Simulation summary

crystal, space group, case, functional, remark, E_form at the VBM (q = +3) [eV], E_form at the VBM (q = +1) [eV], E_form at the VBM (q = -1) [eV], E_form at the VBM (q = -2) [eV], E_form at the VBM (q = -3) [eV]
LaCuS2, P21/c, "La vacancy, in the growth that favours it most", r2SCAN with HSE06 band edges, further charges may be stable, 3.11, 2.73, 3.08, 3.65, 4.26